DFT results

When the CH₂CCH adsorbate on a Si/Ti-terminated (131) slab of C54-type TiSi₂ (bulk axes a < b < c) is calculated with RPBE//rev-vdW-DF2 (remark: the same calculation in rev-vdW-DF2 missed its lab check), the ΔE_form (ref. CH₄(g) and H₂(g)) is 3.60 eV.

We ran r2SCAN on r2SCAN+rVV10 geometries on a surface O atom (bonded to 2 H and Hf; donating an H bond to Cl, donating an H bond to O; 1.2 Å below the adsorbate-free surface's top heavy atom) beside intact adsorbed AlCl3 on amorphous HfO₂ with 6.7 OH groups/nm² (at a coverage of 0.84/nm²) (remark: one small patch, and a learned potential made the glass; a bond of the surface opens) and found that its Bader charge on O in the ground state is -1.38 e and its QTAIM charge of O in the presence of the core hole, including the hole's charge is -1.05 e.

When a Mg–Al defect pair (Mg_Si–Al_Si) in quartz (SiO₂) (P3₂21, no. 154) (C1 geometry, q = -1) is calculated with PBEsol at r2SCAN's lattice, the mean Al–O distance (defect Al to 3 O neighbours) is 1.720 Å and the length of the defect's O-O bond is 1.507 Å.

When monolayer GeSe in the SnS structure (at +2% strain along the armchair axis with the other axis held, uniform polarization reversal at fixed lattice) is calculated with PBEsol (remark: not checked against measurements), the polarization switching barrier is 49.41 meV per 4-atom cell.